## IrAlO₄ in P2₁/c, no. 14
DFT-HSE06 results
remark: doubtful: it includes the strain energy of another functional's geometry
formation energy: -1.65 eV/atom

## Ti6BP2 in P-62m
DFT-PBEsol results
frequency of the lowest Γ-point optical mode (negative values denote imaginary frequencies): 214.0 1/cm

## ordered Hf₁.₅Zr₀.₅BiP in P3m1, no. 156
WC results
DOS near E_F (about ±0.4 eV): 0.332 states/eV per atom

## TaPt₃Ni in C2/c, no. 15, (001) slab, 8.9 Å thick layer
DFT-PBEsol results
DOS near E_F (about ±0.2 eV): 1.024 states/eV per atom

## Ca₃Ga₄Si₂, (110)-oriented film, ~8 Å thick, indexed on the ordered crystal's axes, outermost Ca replaced by Y
vdW-DF-C09 results
work function φ: 3.99 eV

## Ti₃Cu₂Al₄ in C2/m, no. 12, (010) slab, 6.4 Å thick layer
PET-MAD-S 1.6 (machine-learned potential) results
surface formation energy: 1.79 J/m2

## AgCu2Zn3 in P4/mmm, (110) surface, 6.0 Å film
DFT-HSE06 results
remark: doubtful
DOS near E_F (about ±0.2 eV): 0.280 states/eV per atom

## fluorite-type PtAl2 in Fm-3m, (311) surface, 10.7 Å film
DFT-HSE06 results
calculated bandgap energy: 0.00 eV
observed: bulk PtAl2 (Fm-3m): band gap 0 eV (a metal, no gap)

## Hg₃S₂Te in Cc, no. 9, (010) slab, 19.4 Å thick layer
DFT-HSE06 results
calculated smallest valence-to-conduction band gap at the same k-point: 0.745 eV

## Tl₂VF₆ in Fm3̄m, no. 225
DFT-r2SCAN results
a: 8.485 Å
crystallographic density D_x: 6.237 g/cm3
average nearest-neighbor distance: 2.111 Å
average distance from F to the nearest atom: 1.853 Å

## WCo in P6₃/mmc, no. 194, (101̄0) slab, 8.3 Å thick layer
EAM (force field) results
surface formation energy: 2.34 J/m2

## ordered GaTe₀.₅S₀.₅ in Cm, no. 8, mercury incorporated on the gallium sublattice (site 1 of 6), 1 of 18 replaced
HSE06+D3(BJ) results
calculated largest eigenvalue gap in the neighborhood of the Fermi level: 1.369 eV
calculated electronic gap between occupied and empty levels: 0.000 eV